First-principles data

amorphous InGaZnO4, O atom (bonded to 1 Ga and 2 Zn; 3.81 Å from the defect) at interstitial H (charge +1; as a hydroxyl; nearest metals In at 2.4 Å, Zn at 2.5 Å, Zn at 2.6 Å, In at 2.6 Å and Ga at 2.7 Å); r2SCAN (remark: not checked against measurements; a learned potential made the glass; without the cell's charged background, about 0.2 eV higher per unit of positive charge; with the core hole its sign may differ); initial-state chemical shift of the O 1s binding energy from its mean in the defect-free film 0.20 eV; initial-state chemical shift of the O 1s XPS binding energy from the same atom's defect-free value 0.19 eV